DFT results

formula  space group  system  theory  remark  ¹⁷O A-tensor eigenvalue of smallest magnitude [MHz]  intermediate-magnitude principal value of the ¹⁷O hyperfine tensor [MHz]  ¹⁷O A-tensor eigenvalue of largest magnitude [MHz]  core spin-polarisation contribution to A_iso(¹⁷O) [MHz]
monoclinic HfO2  P21/c  S on O's site next to Sr on Hf's site, charge -1, spin 1/2, on the O site with 3 Hf at a mean 2.08 Å, about C1 symmetry, nucleus: O with 3 Hf at 2.09 to 2.15 Å, 2.56 Å from the atom with the most spin  HSE06  this charge is never the stable one  -3.85  -4.12  -22.5  4.88